Calculated properties

| Formula | Symmetry | System | Functional | Remark | Result | lab value |
|---|---|---|---|---|---|---|
| cubic Co21B6Sn2 | Fm-3m | - | DFT-PBEsol | - | net magnetic moment μ 0.66 μ_B/atom | saturation moment per atom 0.514 μB (tau (Cr23C6 type), per Co atom, extrapolated to 0 K and infinite field) |
| orthorhombic Rh2Cu2WNb | Imm2 | - | DFT-PBEsol | - | minimum optical phonon frequency ω_min at the Γ point (imaginary modes negative) -70.18 cm^-1 | - |
| trigonal Ta2Na2Se3S | P3m1 | - | PET-OMat-S (machine-learned potential) | without LO-TO splitting | highest Γ-point phonon frequency 348 cm^-1 | - |
| Ag5Se2Cl | C2/m | +2.4% biaxial strain in the (001) plane | DFT-HSE06 | - | electron band mass 0.22 m₀ | - |